crystal & symmetry & case & method & remark & result & measured \\
\hline
HfSnSe2Te2 & P-3m1 & vanadium dopant on a hafnium site, 1 in 4 & r2SCAN+D3(BJ) & doubtful & DOS within ~0.4 eV of EF 0.233 states/eV per atom; M_tot per cell 1.912 μ_B; largest atomic spin magnetic moment 2.013 μ_B & - \\
Ta & Im-3m & - & PBEsol & - & unit cell dimension a 3.281 Å & a = 3.303 Å (body-centered cubic, 293 K) \\
2H-NbTe2 & - & neutral niobium-site vacancy, 24-atom cell & HSE06+D3(BJ) & - & DOS within ~0.4 eV of EF 0.434 states/eV per atom & - \\
CoNi3Ge2Si2 & Amm2 & aluminum dopant on a cobalt site, 1 in 4 & MACE-MPA-0 (machine-learned potential) & - & energy of substitution 1.14 eV & - \\
Sr2Ag4Zn3In & C222 & Cu substituting for Zn (8-fold site), 1 in 9 & PET-OMat-S (machine-learned potential) & - & energy of substitution 0.42 eV & - \\
Ir2RhGa6 & P-3m1 & - & PBEsol & - & DOS within ~0.4 eV of EF 0.419 states/eV per atom & - \\
Sc5Si3 & P63/mcm & Nb substituting for Sc (8-fold site), 1 in 30 & r2SCAN & - & unit cell dimension a 7.879 Å; c-axis lattice parameter 5.801 Å; average distance from the impurity site to the 8 nearest atoms 2.781 Å; change in cell volume per atom -0.767 % & - \\
Ta4RhCo & P4/mcc & Cu substituting for Co, 1 in 4 & LDA & doubtful: it includes the strain energy of another functional's geometry & energy of substitution 1.27 eV & - \\
H2MgHgO2F2 & Pm & - & r2SCAN & - & formation enthalpy -1.86 eV/atom & - \\
Zr2Co3Si4 & P21/c & - & PBEsol+DMFT & - & largest local d moment surviving at long times in the paramagnet 0.115 μ_B; largest instantaneous d-shell magnetic moment 1.357 μ_B & - \\
Cr3Se8 & R-3 & neutral selenium-site vacancy (4-fold site), 33-atom cell, Se-rich & r2SCAN & doubtful: it includes the strain energy of another functional's geometry & defect formation enthalpy ΔHf 1.81 eV & - \\
V2RhPd2(110) surface & I4/mmm & 7.6 Å film & r2SCAN & - & workfunction 4.57 eV & - \\
VW3N4(100) surface & Imm2 & 5.7 Å film & HSE06 & - & workfunction 4.67 eV & - \\
NbW3S5Se3 & P3m1 & neutral tungsten-site vacancy (site 3 of 3), 36-atom cell, from the pure elements & GAM & doubtful: it includes the strain energy of another functional's geometry & defect formation enthalpy ΔHf 4.22 eV & - \\
GeSi11 & Fmm2 & neutral silicon-site vacancy (site 5 of 8), 36-atom cell & r2SCAN & doubtful: the moment doesn't fit the electron count, so bands are partly filled on this k-mesh & calculated energy gap between occupied and unoccupied states 0.000 eV & - \\
Hf3Ti3Ge2Si & P-62m & (10-10) surface, 18.1 Å film & vdW-DF3-opt2 & - & calculated energy band gap 0.00 eV & - \\
Mg7TiH16 & Fm-3m & neutral magnesium-site vacancy (site 2 of 2), 24-atom cell & r2SCAN+SOC & - & DOS within ~0.4 eV of EF 0.116 states/eV per atom; M_tot per cell 0.776 μ_B; largest atomic spin magnetic moment 0.590 μ_B; max. abs. orbital moment on a single atom 0.010 μ_B & - \\
L12 Pt3Ag & Pm-3m & zirconium dopant on a silver site, 1 in 8 & r2SCAN & - & energy of substitution -4.70 eV & - \\
Ti4SnTe8(001) surface & F-43m & 16.9 Å film & LDA & - & DOS within ~0.2 eV of EF 0.657 states/eV per atom; DOS spin polarization near EF 27.21 %; largest atomic spin magnetic moment 0.585 μ_B & - \\
RbWCl6 & R-3m & manganese dopant on a tungsten site, 1 in 4 & r2SCAN+rVV10 & - & DOS spin polarization near EF 83.68 %; M_tot per cell 5 μ_B; largest atomic spin magnetic moment 3.009 μ_B & - \\
CuAuSn8 & C222 & - & BEEF-vdW & - & calculated energy band gap 0.00 eV & - \\
CdHg4Zn3Te8 & Cmm2 & neutral Hg interstitial, 32-atom cell & LDA & - & largest atomic spin magnetic moment 0.000 μ_B & - \\
CsRbTe3 & Cc & - & PBEsol & - & calculated widest band gap in the vicinity of the Fermi level 0.566 eV; calculated energy gap between occupied and unoccupied states 0.566 eV & - \\
Y3GeTe2 & C2/m & scandium dopant on an yttrium site (site 2 of 2), 1 in 18 & HSE06 & doubtful: it includes the strain energy of another functional's geometry & energy of substitution 0.64 eV & - \\
La3Rh2Ga3 & P-62m & - & HSE06 & - & calculated energy band gap 0.00 eV & - \\
In2S3(10-10) surface & R-3c & 5.7 Å film & PBEsol & - & surface energy per unit area 0.38 J/m² & - \\
WV2O6 & P42/mnm & Sn substituting for W, 1 in 4 & r2SCAN & - & energy of substitution 1.81 eV & - \\
Ti6NO & R-3 & neutral N vacancy, 32-atom cell & PBEsol & - & DOS within ~0.4 eV of EF 0.761 states/eV per atom & - \\
SrTeF6 & C2/m & - & PET-MAD-S 1.6 (machine-learned potential) & without LO-TO splitting & highest Γ-point phonon frequency 561 cm⁻¹ & - \\
Cu3AgZn2Si2S8 & C2 & - & MVS & - & calculated energy band gap 2.34 eV & - \\
HfNb2Si2(101) surface & P4/mbm & 10.8 Å film & r2SCAN & - & average nearest-neighbor distance ⟨dNN⟩ 2.552 Å; vertical distance between the film's topmost and bottommost nuclei 10.07 Å; shortest interatomic distance 2.395 Å & - \\
TiMoSeTe3 & P-1 & neutral selenium-site vacancy, 24-atom cell, from the pure elements & LDA & doubtful: it includes the strain energy of another functional's geometry & defect formation enthalpy ΔHf 2.42 eV & - \\